Calculated properties

Calculations on Rb3Y3PuSe8 (space group No. 166) with r2SCAN+rVV10 yield a mean Bader atomic volume of rubidium of 28.8 Å3, a mean Bader atomic volume of yttrium of 15.3 Å3, a mean Bader atomic volume of plutonium of 20.1 Å3 and a mean Bader atomic volume of selenium of 39.0 Å3.
With DFT (r2SCAN), we obtain for Mg16IrAl12 (space group No. 8) a mean Bader atomic volume of magnesium of 7.8 Å3, a mean Bader atomic volume of iridium of 46.3 Å3 and a mean Bader atomic volume of aluminum of 32.2 Å3.
Calculations on Na2Ag2UTe4 (space group No. 12) with r2SCAN+rVV10 yield a mean Bader atomic volume of sodium of 10.6 Å3, a mean Bader atomic volume of silver of 21.6 Å3, a mean Bader atomic volume of uranium of 22.4 Å3 and a mean Bader atomic volume of tellurium of 42.4 Å3.
With DFT (r2SCAN), we obtain for Na7Al(CO3)2(HCO3)2F4 (space group No. 2) a mean Bader atomic volume of sodium of 8.1 Å3, a mean Bader atomic volume of aluminum of 3.1 Å3, a mean Bader atomic volume of hydrogen of 1.3 Å3, a mean Bader atomic volume of carbon of 3.1 Å3, a mean Bader atomic volume of oxygen of 15.7 Å3 and a mean Bader atomic volume of fluorine of 14.8 Å3.
Calculations on MgSi (space group No. 2) with DFT (r2SCAN) yield a mean Bader atomic volume of magnesium of 6.8 Å3 and a mean Bader atomic volume of silicon of 30.8 Å3.
Calculations on Sc5IrPd4 (space group No. 123) with DFT (r2SCAN) yield a mean Bader atomic volume of scandium of 10.6 Å3, a mean Bader atomic volume of iridium of 25.5 Å3 and a mean Bader atomic volume of palladium of 24.4 Å3.
With DFT (r2SCAN), we obtain for Dy2Ni2Sn (space group No. 127) a mean Bader atomic volume of dysprosium of 16.5 Å3, a mean Bader atomic volume of nickel of 18.3 Å3 and a mean Bader atomic volume of tin of 27.6 Å3.
With r2SCAN+rVV10, we obtain for KSr2LaSe4 (space group No. 10) a mean Bader atomic volume of potassium of 19.5 Å3, a mean Bader atomic volume of strontium of 19.7 Å3, a mean Bader atomic volume of lanthanum of 22.9 Å3 and a mean Bader atomic volume of selenium of 40.7 Å3.
With DFT (r2SCAN), we obtain for RbNa8Ga3P6 (space group No. 62) a mean Bader atomic volume of rubidium of 28.6 Å3, a mean Bader atomic volume of sodium of 10.5 Å3, a mean Bader atomic volume of gallium of 19.9 Å3 and a mean Bader atomic volume of phosphorus of 41.8 Å3.
Calculations on MoCr2Si (space group No. 40) with DFT (r2SCAN) yield a mean Bader atomic volume of molybdenum of 14.7 Å3, a mean Bader atomic volume of chromium of 10.7 Å3 and a mean Bader atomic volume of silicon of 14.7 Å3.
Calculations on CaP4O11 (space group Cmce) with DFT (r2SCAN) yield a mean Bader atomic volume of calcium of 12.2 Å3, a mean Bader atomic volume of phosphorus of 3.0 Å3 and a mean Bader atomic volume of oxygen of 17.7 Å3.
With DFT (r2SCAN), we obtain for LiSrGa (space group No. 139) a mean Bader atomic volume of lithium of 4.0 Å3, a mean Bader atomic volume of strontium of 24.8 Å3 and a mean Bader atomic volume of gallium of 50.1 Å3.
Calculations on SrWF6 (space group No. 2) with r2SCAN+U yield a mean Bader atomic volume of strontium of 17.2 Å3, a mean Bader atomic volume of tungsten of 11.5 Å3 and a mean Bader atomic volume of fluorine of 15.8 Å3.
Calculations on CaOBr2 (space group No. 8) with DFT (r2SCAN) yield a mean Bader atomic volume of calcium of 12.9 Å3, a mean Bader atomic volume of oxygen of 15.3 Å3 and a mean Bader atomic volume of bromine of 34.2 Å3.
With r2SCAN+U, we obtain for NaFeF3 (space group No. 63) a mean Bader atomic volume of sodium of 7.9 Å3, a mean Bader atomic volume of iron of 9.6 Å3 and a mean Bader atomic volume of fluorine of 13.7 Å3.
Calculations on CdIn2GeAs4 (space group I-42m) with r2SCAN+rVV10 yield a mean Bader atomic volume of cadmium of 23.4 Å3, a mean Bader atomic volume of indium of 23.2 Å3, a mean Bader atomic volume of germanium of 19.4 Å3 and a mean Bader atomic volume of arsenic of 30.7 Å3.
With DFT (r2SCAN), we obtain for Nb2RhAl3 (space group No. 194) a mean Bader atomic volume of niobium of 17.1 Å3, a mean Bader atomic volume of rhodium of 27.3 Å3 and a mean Bader atomic volume of aluminum of 10.3 Å3.
Calculations on Ca2Pd2Zn3 (space group No. 12) with DFT (r2SCAN) yield a mean Bader atomic volume of calcium of 14.5 Å3, a mean Bader atomic volume of palladium of 24.9 Å3 and a mean Bader atomic volume of zinc of 19.4 Å3.
Calculations on Ba6Sb2I3Br (space group No. 12) with r2SCAN+rVV10 yield a mean Bader atomic volume of barium of 31.5 Å3, a mean Bader atomic volume of antimony of 57.8 Å3, a mean Bader atomic volume of iodine of 53.8 Å3 and a mean Bader atomic volume of bromine of 42.0 Å3.
Calculations on TlAlSe2 (space group No. 15) with r2SCAN+rVV10 yield a mean Bader atomic volume of thallium of 30.9 Å3, a mean Bader atomic volume of aluminum of 6.1 Å3 and a mean Bader atomic volume of selenium of 36.9 Å3.
With DFT (r2SCAN), we obtain for BaPbSi2O6 (space group Cmcm) a mean Bader atomic volume of barium of 24.7 Å3, a mean Bader atomic volume of lead of 27.3 Å3, a mean Bader atomic volume of silicon of 2.8 Å3 and a mean Bader atomic volume of oxygen of 16.5 Å3.
With DFT (r2SCAN), we obtain for Ti5Ge3N (space group No. 193) a mean Bader atomic volume of titanium of 10.2 Å3, a mean Bader atomic volume of germanium of 21.7 Å3 and a mean Bader atomic volume of nitrogen of 11.1 Å3.
With DFT (r2SCAN), we obtain for open-framework Si (Si24) (space group No. 63) a mean Bader atomic volume of silicon of 21.4 Å3.
Calculations on C9H11NO5S (space group No. 4) with r2SCAN+rVV10 yield a mean Bader atomic volume of carbon of 10.0 Å3, a mean Bader atomic volume of hydrogen of 4.8 Å3, a mean Bader atomic volume of oxygen of 17.3 Å3, a mean Bader atomic volume of nitrogen of 12.3 Å3 and a mean Bader atomic volume of sulfur of 5.2 Å3.